r2SCAN+rVV10 run on Tl2Sn(BO3)2 (R-3m) finished: electron effective mass m* = 0.63 m₀
r2SCAN + spin-orbit coupling run on gamma-manganese tetraphosphide finished: valence-band spin-splitting energy = 3 meV, α (VB spin splitting) = 0.06 eV Å, magnitude of the conduction-band spin splitting = 4 meV
r2SCAN + spin-orbit coupling run on skutterudite Ge3Ir2Se3 finished: r2SCAN+SOC band gap = 0.99 eV
r²SCAN run on HfCo2Ir (P4/mmm) finished: largest on-site spin moment (sphere-integrated) = 1.51 Bohr magnetons, E(best non-AM order) − E(best AM order) = -96 meV per magnetic atom
r²SCAN run on SnTa3Se6 (P6_3/mcm, No. 193) finished: electric field gradient Vzz at Sn = 0.93 ×10²¹ V/m², asymmetry parameter of the electric field gradient at Sn = 0.00, electric field gradient Vzz at Se = 6.27 ×10²¹ V/m², asymmetry parameter of the electric field gradient at Se = 0.36
r²SCAN run on Zr4Ti2C3Sb3 (C2/c) finished: density of states at the Fermi energy including spin-orbit interaction = 0.53 per eV per atom
r2SCAN + spin-orbit coupling run on CaMnSnO4 (Imma, No. 74) finished: magnetocrystalline anisotropy constant = 0.073 MJ/m³, magnetic anisotropy energy (MAE) = 0.043 meV per magnetic atom
r²SCAN run on BaRh3BAs (Cmcm, No. 63) finished: N(EF) = 0.26 per eV per atom
r²SCAN run on NbW4Cr (P4/mmm, No. 123) finished: plasma frequency = 6.58 eV, √⟨v_F²⟩ = 7.77 ×10⁵ m/s, resistivity–mean free path product (ρλ) = 9.29 ×10⁻¹⁶ Ω m², plasma frequency along the direction where it is lowest = 6.07 eV, largest principal plasma frequency = 6.82 eV, ρ × λ (best axis) = 8.75 ×10⁻¹⁶ Ω m²
r²SCAN run on MnCrVSe4 (Cm, No. 8) finished: electric field gradient Vzz at Mn = -0.57 ×10²¹ V/m², asymmetry parameter of the electric field gradient at Mn = 0.49, magnitude of e²qQ/h at the Mn site = 4.54 MHz, highest nuclear quadrupole resonance frequency of manganese = 1.31 MHz, electric field gradient Vzz at Cr = -1.19 ×10²¹ V/m², asymmetry parameter of the electric field gradient at Cr = 0.03
r²SCAN run on URhSi (Pnma, No. 62) finished: size of the spin moment per uranium atom with spin-orbit interaction included = 2.05 Bohr magnetons
r2SCAN + spin-orbit coupling run on Mg3In2S6 (P3m1, No. 156) finished: r2SCAN+SOC band gap = 1.68 eV